DFT results

Sc5GeSe5 (space group #12), (100) surface plane, 11.4 Å film; HSE03; mean density of states in a window of roughly ±0.2 eV centred on E_F 0.298 states/eV per atom
Sc3CoAl3Sn2 (space group #189), (10-10) surface plane, 12.0 Å film; GGA-PBEsol; theoretical VBM–CBM gap 0.00 eV
CdZnS2 (space group Pmn21), (110) surface, 3.4 Å film; N12-SX; theoretical VBM–CBM gap 3.45 eV
Ti8Ta (space group #139); EAM (force field); V/N 17.9 Å³/atom
WMo3S3Se5 (space group P1); r2SCAN0; theoretical largest energy gap near the Fermi level 2.297 eV; theoretical highest occupied to lowest unoccupied eigenvalue gap 2.297 eV
Ca2La2Ir (space group #10), Pt_Ir, 1 in 6; r²SCAN; unit-cell parameter a 5.624 angstrom; lattice parameter b 5.624 angstrom; unit-cell parameter c 5.895 angstrom; average distance from the impurity site to the 6 nearest atoms 2.906 angstrom; per-atom volume change ΔV/V_0 0.664 %
Mn2Fe3Co2 (space group #12), (110) surface plane, 3.8 Å film; GGA-PBEsol; γ_surf 2.88 J/m²
Ba2BiTaO6 (space group R-3), Re substituting for Ta, 1 in 4; GGA-PBEsol; total magnetic moment per cell 2 μ_B; largest local spin magnetic moment μ_spin 0.990 μ_B
Au5In (space group #155); TM (remark: doubtful); mean density of states in a window of roughly ±0.4 eV centred on E_F 0.324 states/eV per atom
beta-KSiH3, neutral H_i, 40-atom cell; GW (G0W0@r2SCAN); theoretical largest energy gap near the Fermi level 1.880 eV; theoretical highest occupied to lowest unoccupied eigenvalue gap 1.880 eV
Ga8Te3Se4S (space group #1), Bi_Se (site 3 of 4), 1 in 8; DFT-LDA (remark: doubtful); total magnetic moment per cell 0.256 μ_B; largest local spin magnetic moment μ_spin 0.047 μ_B
Hf4ZrS5Se5 (space group #156); HSEsol; theoretical largest energy gap near the Fermi level 0.887 eV; theoretical highest occupied to lowest unoccupied eigenvalue gap 0.887 eV
Ti3Fe8Al (space group #160); MS0 (remark: doubtful); mean density of states in a window of roughly ±0.4 eV centred on E_F 0.668 states/eV per atom; degree of spin polarisation around E_F 2.47 %; largest local spin magnetic moment μ_spin 1.894 μ_B
Co3Si7 (space group #229), In_Si (4-fold site), 1 in 28; GGA-PBEsol (remark: doubtful); substitution energy 1.03 eV
ZnAl3 (space group #123), (110) surface plane, 4.0 Å film; WC (remark: doubtful); mean density of states in a window of roughly ±0.2 eV centred on E_F 0.417 states/eV per atom
CdS (space group #136), (110) surface plane, 17.5 Å film; N12-SX; EA 4.68 eV; vs measured: CdS (P63mc): electron affinity = 4.5 eV (approximate value)
MoAl4 (space group Cm), Bi substituting for Al (site 4 of 7), 1 in 24; r2SCAN+D3(BJ); mean density of states in a window of roughly ±0.4 eV centred on E_F 0.184 states/eV per atom
SrCoGe2 (space group #166), (11-20) surface plane, 4.0 Å film; vdW-DF-cx; largest local spin magnetic moment μ_spin 0.001 μ_B
SbGaS2Te (space group #9), (010) surface plane, 13.9 Å film; GGA-PBEsol; theoretical E_g (direct) 1.007 eV
MoVS3Se (space group #156), W_V (next to 6 S), 1 in 6; PBEsol+DMFT; largest paramagnetic-state d-shell local moment at long times 0.556 μ_B; max. instantaneous d moment 1.856 μ_B
Ga6AlSb7 (space group #8), neutral V_Ga (site 6 of 6), 42-atom cell; r²SCAN; largest local spin magnetic moment μ_spin 0.144 μ_B
Ti5MoC6 (space group C2/m), (010) surface, 13.7 Å film; WC (remark: doubtful: it includes the strain energy of another functional's geometry); γ_surf 3.77 J/m²
BeCN2 (space group #119), B_C, 1 in 9; r²SCAN; unit-cell parameter a 2.959 angstrom; unit-cell parameter c 8.640 angstrom; average distance from the impurity site to the 2 nearest atoms 1.319 angstrom; per-atom volume change ΔV/V_0 0.097 %
Hf3Co2Cu (space group #123), (110) surface plane, 8.9 Å film; r²SCAN; theoretical VBM–CBM gap 0.00 eV
Nb4InB2P (space group #187); SG4; mean density of states in a window of roughly ±0.2 eV centred on E_F 0.241 states/eV per atom
Sc3NiAl3Si2 (space group #189), (10-10) surface plane, 17.0 Å film; PET-OMat-S (machine-learned potential); γ_surf 1.35 J/m²
ZrPtZnIn, (110) slab, about 9 Å thick, with Cd for the outermost In; r²SCAN (remark: doubtful); mean density of states in a window of roughly ±0.2 eV centred on E_F 0.675 states/eV per atom
Fe2Pt2Ni5 (space group #12); r2SCAN+rVV10; magnetic moment per atom 1.17 μB/atom
ScPdP (space group #189), (10-10) surface plane, 5.7 Å film; r2SCAN+SOC; mean density of states in a window of roughly ±0.2 eV centred on E_F 0.468 states/eV per atom
Zr5Ru (space group #123), (110) surface plane, 4.6 Å film; PET-OMAD-S (machine-learned potential); γ_surf 1.35 J/m²
Hf2V3Rh (space group #166), neutral Rh_V, 24-atom cell, from the pure elements; r2SCAN-L (remark: doubtful: it includes the strain energy of another functional's geometry); formation energy E_f -0.95 eV
Heusler Co2FeSi, Ru_Co, 1 in 16; GGA-PBEsol; substitution energy 0.23 eV